First-principles data

triclinic YSc2Hf3C5N (No. 1) | TM (remark: doubtful: it includes the strain energy of another functional's geometry) | formation energy: -0.89 eV per atom
monoclinic SbSe2 (No. 12), two-dimensional structure, 1 layer thick | r2SCAN+D4 | computed direct band gap: 1.903 eV
tetragonal LiAgAl2Se4 (No. 82) | DFT (r2SCAN) | lattice parameter a: 5.939 angstrom | c: 10.84 angstrom
orthorhombic ZrTi2SiO8 (No. 65) | DFT (PBEsol) | average volume per atom: 10.2 Å3/atom